compound & system & method & remark & result \\
\hline
V_O–H complex near the a-Al$_2$O$_3$/a-SiO$_2$ interface & 2.1 Å into the amorphous Al2O3 from interface 1 & HISS & one site in one model; a metastable level in HSE06; the passivant doesn't stay bonded at the defect; its depth differs with its charge; the same calculation in HSE06 missed its lab check & (+2/+1) charge transition level above the a-Al$_2$O$_3$ VBM 1.52 eV \\
C interstitial near the Al$_2$O$_3$/4H-SiC(0001) interface & 1.7 Å into the 4H-SiC from interface 2, the C face, (000-1), of 4H-SiC against Al2O3, bonded to 2 C at charge +2, bonded to 2 C + 1 Si at charge -2 & DFT-HSE06 & one site in one model; includes a wider rearrangement of the stack; the defect moves or rebonds away from this site; not converged with the cell's size; this method missed its lab check & (0/-1) charge transition level above the a-Al$_2$O$_3$ VBM 4.15 eV; CTL (0/-1) depth below the a-Al$_2$O$_3$ CBM 1.29 eV; E$_t$ − E$_v$ (-1/-2), 4H-SiC 2.67 eV; depth of the -1/-2 charge transition level below the conduction band edge of 4H-SiC 0.47 eV; (-1/-2) charge transition level above the a-Al$_2$O$_3$ VBM 5.15 eV; CTL (-1/-2) depth below the a-Al$_2$O$_3$ CBM 0.29 eV \\
As_Ga near the Al$_2$O$_3$/As-terminated GaAs(001) interface & 8.1 Å into the GaAs from interface 2, the lower As-terminated (001) face of GaAs against Al2O3, at a site bonded to 4 As & DFT-HSE06 & one site in one model; this method missed its lab check & (+1/0) charge transition level above the a-Al$_2$O$_3$ VBM 4.38 eV; CTL (+1/0) depth below the a-Al$_2$O$_3$ CBM 1.06 eV \\